Simulation summary

Within HISS, fluorine incorporated in place of oxygen in a low-density amorphous InGaZnO₄ network (mass density 4.75 g/cm³) (at an O site originally bonded to Ga at 1.83 Å, Ga at 1.85 Å, Zn at 1.90 Å) (remark: a learned potential made the glass; not checked against measurements; one site in one model) is found to have a Fermi level, counted upwards from the conduction band minimum, at which the ion takes two electrons and parts into a neutral O vacancy and a distant ion (charge +1) of 0.23 eV.
Within DFT (r2SCAN), F-doped amorphous In-Ga-O (one F_O, In:Ga = 3:1) (at an O site originally bonded to Ga at 1.89 Å, Ga at 1.98 Å, In at 2.15 Å, In at 2.45 Å) (remark: a learned potential made the glass; not checked against measurements; one site in one model; includes a lasting rearrangement of the glass) is found to have a Fermi level, counted upwards from the conduction band minimum, at which the ion takes two electrons and parts into a neutral O vacancy and a distant ion (charge +1) of 1.32 eV.
F_O in amorphous In-Ga-Zn-O (In:Ga:Zn = 4:2:3) (at an O site originally bonded to Ga at 1.80 Å, Zn at 1.89 Å, In at 2.14 Å) was studied in HISS (remark: a learned potential made the glass; not checked against measurements; one site in one model), where its Fermi level, counted upwards from the conduction band minimum, at which the ion takes two electrons and parts into a neutral O vacancy and a distant ion (charge +1) equals 0.32 eV.
a single F-for-O substitution in amorphous-phase Ga₂O₃ (at an O site originally bonded to Ga at 1.90 Å, Ga at 1.90 Å, Ga at 1.98 Å) was studied in DD-PBE0 (remark: a learned potential made the glass; not checked against measurements; one site in one model), where its Fermi level, counted upwards from the conduction band minimum, at which the ion takes two electrons and parts into a neutral O vacancy and a distant ion (charge +1) equals -0.46 eV.
F-doped amorphous Ga-Zn-O (one F_O, Ga:Zn = 2:1) (mean over 6 sites with 3 Ga around the replaced O) was studied in hybrid DFT (HSE06) (remark: a learned potential made the glass; not checked against measurements), where its Fermi level, counted upwards from the conduction band minimum, at which the ion takes two electrons and parts into a neutral O vacancy and a distant ion (charge +1) equals 0.15 eV.
F on O's site in amorphous In-Ga-Zn oxide (In:Ga:Zn = 2:1:3) (at an O site originally bonded to In at 2.10 Å, In at 2.10 Å, Zn at 2.17 Å, In at 2.26 Å) was studied in hybrid DFT (HSE06) (remark: a learned potential made the glass; not checked against measurements; one site in one model), where its Fermi level, counted upwards from the conduction band minimum, at which the ion takes two electrons and parts into a neutral O vacancy and a distant ion (charge +1) equals 1.11 eV.
Cl_O in amorphous In-Ga-Zn-O (In:Ga:Zn = 2:1:1) (at an O site originally bonded to In at 2.02 Å, In at 2.06 Å, In at 2.12 Å) was studied in DFT (r2SCAN) (remark: a learned potential made the glass; not checked against measurements; one site in one model), where its Fermi level, counted upwards from the conduction band minimum, at which the ion takes two electrons and parts into a neutral O vacancy and a distant ion (charge +1) equals 0.43 eV.